Calculated properties

α-cristobalite SiO2(101) slab bearing 4.9 single silanols (≡Si-OH) per square nanometer of surface, band of the Si-O stretch of O bonded to Ru and Si (one mode per cell) at the reacting site before the step O-Ru(C5H5)* + H2O + H2O → O-Ru(OH)* + CpH + H2O (earlier: RuCp2 binds at O-H and loses Cp as CpH), 1.6 nm² per periodic cell by rev-vdW-DF2 (remark: not checked against measurements) → IR intensity per cell from the dynamic dipole normal to the surface 230 km/mol